Task: estimate the DSH result for Sc substituting for Zn in wurtzite ZnTe (P63mc) (1 in 18) (remark: doubtful: the k-mesh, or the interpolation on it, may be too coarse).
Answer: largest spin moment on one atom 0.033 μB

Task: estimate the rVV10 result for 1T-TiSe$_2$.
Answer: density of states within about 0.4 eV of the Fermi level 0.409 states/eV per atom

Task: estimate the DFT (LDA) result for a neutral As antisite on the Al site (As$_{\mathrm{Al}}$) (site 2 of 2) in GaAl$_2$BAs$_4$ (R3m, #160) (32-atom simulation cell, with respect to the elemental phases) (remark: doubtful: it includes the strain energy of another functional's geometry).
Answer: formation energy 2.22 eV

Task: estimate the LDA+U result for Gd incorporated on the Sc sublattice (Gd$_{\mathrm{Sc}}$) in delafossite ScCuO$_2$ (R$\bar{3}$m, #166) (1 of 7 replaced).
Answer: net spin moment of the cell 7 μB and largest spin moment on one atom 6.892 μB

Q: What does DFT-PBEsol give for the RbHg$_2$InTe$_4$ (010) surface (I222, #23) (film thickness 4.4 Å)?
A: The surface energy is 0.12 J/m2.

Q: What does HSEsol give for C incorporated on the N sublattice (C$_{\mathrm{N}}$) (site 2 of 4) in Ga$_6$AlN$_7$ (I$\bar{4}$m2, #119) (14.3% C-doped)?
A: The calculated gap between filled and empty levels is 0.000 eV.

Q: What does DFT-PBEsol give for the (010) surface of Hf2NiSi2 (C2/m) (3.8 Å film)?
A: The surface energy is 2.51 J/m2.

Q: What does DFT-r2SCAN give for Ge incorporated on the In sublattice (Ge$_{\mathrm{In}}$) in Ag$_3$In (C2/m, #12) (1 of 8 replaced)?
A: The substitution energy is 0.87 eV.